the reaction Ru(Me-amd)2(CO)2* → Ru(Me-amd)2(CO)* + CO* on Ru(0001) precovered with 4.4 C2H5 per nm², 1.59 nm² cell, Me-amd: N,N'-dimethylacetamidinate by optB88-vdW//rev-vdW-DF2 (remark: the same calculation in rev-vdW-DF2 missed its lab check on clean surfaces' barriers; the barrier may be too high, as the path starts above the reactants' lowest state; the layer rearranges into a higher form than its reference, and a lower one may exist; the search may have missed a lower arrangement of the layer; the clean surface was searched harder than the layer; it binds differently on the clean surface) → transition-state energy relative to that on the clean surface, both referenced to the gas phase 2.68 eV
reaction HI* → H* + I* on Mo(110) precovered with 2.3 (Cp) per nm², lateral cell area: 1.75 nm² by RPBE//rev-vdW-DF2 (remark: the clean surface was searched harder than the layer; the saddle is mainly another motion than the bond's breaking; the clean surface's cell may differ in width; the clean surface's value is doubtful) → transition-state energy relative to that on the clean surface, both referenced to the gas phase 0.36 eV